Simulation summary

Bi$_{5}$Ru$_{2}$O$_{12}$ (space group C2/m) by r²SCAN (on a learned potential's structures, which DFT didn't relax again where its forces were small, with any size correction from that potential's own relaxations) (remark: here with no correction for the supercell's size) -> O vacancy migration barrier along the lowest-energy path 0.61 eV